Calculated properties

CdCoCl4 (C2/m) was studied in r²SCAN+U+rVV10 shifted to the HSE06 gap, where its direct-transition absorption onset at α = 1 × 10⁴ cm⁻¹ equals 4.54 eV, its calculated onset energy in excess of the band gap Eg equals 0.17 eV, its direct-transition absorption onset at α = 10 × 10⁴ cm⁻¹ equals 5.28 eV, its α at 589 nm (direct transitions only) equals 0.00 per μm and its ideal solar cell efficiency η (thickness L = 0.5 μm, direct absorption) equals 0.0 %.
rhombohedral Na2AgSbCl6 (R3) was studied in r²SCAN+rVV10 shifted to the HSE06 gap, where its direct-transition absorption onset at α = 1 × 10⁴ cm⁻¹ equals 3.88 eV, its calculated onset energy in excess of the band gap Eg equals 0.50 eV, its direct-transition absorption onset at α = 10 × 10⁴ cm⁻¹ equals 3.90 eV, its α at 589 nm (direct transitions only) equals 0.00 per μm and its ideal solar cell efficiency η (thickness L = 0.5 μm, direct absorption) equals 0.1 %.
Within r²SCAN+rVV10 shifted to the HSE06 gap, C14H18N2O5 (P-1) is found to have a direct-transition absorption onset at α = 1 × 10⁴ cm⁻¹ of 3.94 eV, a calculated onset energy in excess of the band gap Eg of 0.08 eV, a direct-transition absorption onset at α = 10 × 10⁴ cm⁻¹ of 4.11 eV, an α at 589 nm (direct transitions only) of 0.00 per μm and an ideal solar cell efficiency η (thickness L = 0.5 μm, direct absorption) of 0.1 %.
Within r²SCAN shifted to the HSE06 gap, triclinic Rb2Se3O7 (P-1) is found to have a direct-transition absorption onset at α = 1 × 10⁴ cm⁻¹ of 5.28 eV, a calculated onset energy in excess of the band gap Eg of 0.08 eV, a direct-transition absorption onset at α = 10 × 10⁴ cm⁻¹ of 5.34 eV, an α at 589 nm (direct transitions only) of 0.00 per μm and an ideal solar cell efficiency η (thickness L = 0.5 μm, direct absorption) of 0.0 %.
monoclinic Cs(NH3)OH (P21/c) was studied in r²SCAN+rVV10 shifted to the HSE06 gap, where its direct-transition absorption onset at α = 1 × 10⁴ cm⁻¹ equals 6.14 eV, its calculated onset energy in excess of the band gap Eg equals 0.29 eV, its direct-transition absorption onset at α = 10 × 10⁴ cm⁻¹ equals 6.83 eV, its α at 589 nm (direct transitions only) equals 0.00 per μm and its ideal solar cell efficiency η (thickness L = 0.5 μm, direct absorption) equals 0.0 %.
Within r²SCAN shifted to the HSE06 gap, monoclinic sodium gallium chloride (Na4GaCl5) (C2/m) is found to have a direct-transition absorption onset at α = 1 × 10⁴ cm⁻¹ of 4.82 eV, a calculated onset energy in excess of the band gap Eg of 0.23 eV, a direct-transition absorption onset at α = 10 × 10⁴ cm⁻¹ of 4.87 eV, an α at 589 nm (direct transitions only) of 0.00 per μm and an ideal solar cell efficiency η (thickness L = 0.5 μm, direct absorption) of 0.0 %.
Within r²SCAN+rVV10 shifted to the HSE06 gap, Cs5Rb3Cl8 (R-3m) is found to have a direct-transition absorption onset at α = 1 × 10⁴ cm⁻¹ of 6.31 eV, a calculated onset energy in excess of the band gap Eg of 0.12 eV, a direct-transition absorption onset at α = 10 × 10⁴ cm⁻¹ of 6.86 eV, an α at 589 nm (direct transitions only) of 0.00 per μm and an ideal solar cell efficiency η (thickness L = 0.5 μm, direct absorption) of 0.0 %.
Within r²SCAN shifted to the HSE06 gap, rhombohedral cesium thallium rhodium fluoride (Cs2TlRh3F12) (R-3m) is found to have a direct-transition absorption onset at α = 1 × 10⁴ cm⁻¹ of 3.06 eV, a calculated onset energy in excess of the band gap Eg of 0.19 eV, a direct-transition absorption onset at α = 10 × 10⁴ cm⁻¹ of 3.71 eV, an α at 589 nm (direct transitions only) of 0.00 per μm and an ideal solar cell efficiency η (thickness L = 0.5 μm, direct absorption) of 4.1 %.
rhombohedral sodium scandium molybdenum oxide (Na4Sc3MoO8) (R-3m) was studied in r²SCAN+U shifted to the HSE06 gap, where its direct-transition absorption onset at α = 1 × 10⁴ cm⁻¹ equals 3.40 eV, its calculated onset energy in excess of the band gap Eg equals 0.40 eV, its direct-transition absorption onset at α = 10 × 10⁴ cm⁻¹ equals 5.42 eV, its α at 589 nm (direct transitions only) equals 0.00 per μm and its ideal solar cell efficiency η (thickness L = 0.5 μm, direct absorption) equals 1.7 %.
Within r²SCAN shifted to the HSE06 gap, monoclinic AcWO4Br (C2/m) is found to have a direct-transition absorption onset at α = 1 × 10⁴ cm⁻¹ of 4.77 eV, a calculated onset energy in excess of the band gap Eg of 0.70 eV, a direct-transition absorption onset at α = 10 × 10⁴ cm⁻¹ of 5.55 eV, an α at 589 nm (direct transitions only) of 0.00 per μm and an ideal solar cell efficiency η (thickness L = 0.5 μm, direct absorption) of 0.0 %.
C7H5BrN2 (P21/c) was studied in r²SCAN+rVV10 shifted to the HSE06 gap, where its direct-transition absorption onset at α = 1 × 10⁴ cm⁻¹ equals 4.04 eV, its calculated onset energy in excess of the band gap Eg equals 0.06 eV, its direct-transition absorption onset at α = 10 × 10⁴ cm⁻¹ equals 4.10 eV, its α at 589 nm (direct transitions only) equals 0.00 per μm and its ideal solar cell efficiency η (thickness L = 0.5 μm, direct absorption) equals 0.0 %.
orthorhombic TlBH4 (thallous borohydride) (Imm2) was studied in r²SCAN shifted to the HSE06 gap + spin-orbit coupling, where its direct-transition absorption onset at α = 1 × 10⁴ cm⁻¹ equals 4.37 eV, its calculated onset energy in excess of the band gap Eg equals 0.44 eV, its direct-transition absorption onset at α = 10 × 10⁴ cm⁻¹ equals 4.75 eV, its α at 589 nm (direct transitions only) equals 0.00 per μm and its ideal solar cell efficiency η (thickness L = 0.5 μm, direct absorption) equals 0.0 %.